When Sb in Si(001) under +0.5% strain exposed to Br at Δμ_Br = −0.5 eV is calculated with VASP (PBE), the surface energy per unit area is 0.797 J/m2, the Δμ at which the surface clears is -0.947 eV, the mean surface stress τ is -0.0253 N/m and the separation from the nearest phase boundary is 0.41 eV.